DFT results

compound	space group	system	theory	remark	result
AgCu	P4/nmm	Cd substituting for Cu, 25% Cd	AM05	-	DOS within ~0.4 eV of E_F 0.285 states/eV per atom
SnSi2Ge3	P3m1	Fe substituting for Sn, 1 in 4	r2SCAN	-	DOS within ~0.4 eV of E_F 0.136 states/eV per atom; degree of spin polarisation around E_F -7.34 %; total spin moment per cell 3.999 μB; largest local spin magnetic moment μ_spin 3.154 μB
InGaP2	R-3m	-	PBEsol	-	DOS within ~0.4 eV of E_F 0.464 states/eV per atom
rhombohedral HfNbCN	#160	neutral Nb on the Hf site (NbHf), 28 atoms/cell	PBEsol	-	DOS within ~0.4 eV of E_F 0.320 states/eV per atom
trigonal ordered PtSeTe₀.₂₅S₀.₇₅	#156	-	vdW-DF2	-	DOS within ~0.4 eV of E_F 0.222 states/eV per atom
VNbO4	Imm2	F substituting for O (next to 1 Nb and 2 V), 25% F	vdW-DF-cx	doubtful: the average over energy may be far from the value at the Fermi level itself, and can even change the other way	DOS within ~0.4 eV of E_F 0.280 states/eV per atom; degree of spin polarisation around E_F 31.36 %
cubic Li₃Sb	#221	neutral Li on the Sb site (LiSb), 32 atoms/cell	revTPSS	-	DOS within ~0.4 eV of E_F 0.272 states/eV per atom
AlB2-type ZrB₂	-	neutral native B interstitial (Bᵢ), 24 atoms/cell	LDA	-	DOS within ~0.4 eV of E_F 0.152 states/eV per atom